DFT results

Compound; Space group; Case; Theory; Remark; Base-10 logarithm of the number of vacancies per host atom needed to bind half of the hydrogen atoms at 100 °C; Base-10 logarithm of the number of vacancies per host atom needed to bind half of the hydrogen atoms at 400 °C; Base-10 logarithm of the number of vacancies per host atom needed to bind half of the hydrogen atoms at 800 °C
cubic CoSi2; Fm-3m; V_Si–H complex; RPBE on rescaled r²SCAN geometries; not checked against measurements; -11.5; -6.6; -4.3